First-principles data

formula; space group; system; functional; remark; result
MgO; -; As_Mg center, charge +1, no free-carrier scattering, 1e20 defects/cm³; PBEsol (partly with r²SCAN force constants) + T-matrix and Boltzmann transport; "the same calculation in r2SCAN missed its lab check on dopants that give free carriers; the defect's scattering is probably a little low"; "phonon heat conductivity at a temperature of 200 K 62.1 W/(m K); phonon heat conductivity at a temperature of 400 K 32.4 W/(m K); phonon heat conductivity at a temperature of 600 K 21.3 W/(m K)"
W; Im-3m; under a constant hydrostatic pressure of 8 GPa, in tension along [100], other stresses relaxed, stress and strain counted from the hydrostatic state; r²SCAN; -; "ε_trans (⊥ load, ⊥ [010]) at ε_axial = +1% -0.3 %; ε_trans (⊥ load, ⊥ [010]) at ε_axial = +2.5% -0.7 %; ε_trans (⊥ load, ⊥ [010]) at ε_axial = +5% -1.4 %; ε_trans (⊥ load, ⊥ [010]) at ε_axial = +7.5% -2.1 %; ε_trans (⊥ load, ⊥ [010]) at ε_axial = +10% -2.8 %; ε_trans (⊥ load, ⊥ [010]) at ε_axial = +12.5% -3.7 %"
the gas-phase dissociative ionization e⁻ + InCl3 → InCl2⁺ + Cl + 2 e⁻; -; -; B2GP-PLYP-D3(BJ)//ωB97X-D3(BJ); not checked against measurements; thermochemical threshold Eth(0 K) 11.72 eV
CH3NCH adsorbed on TiN(100) exposing both N and Ti atoms; -; -; optB88-vdW//rev-vdW-DF2; the same calculation in rev-vdW-DF2 missed its lab check; formation energy w.r.t. CH4(g) + NH3(g) + H2(g) 2.33 eV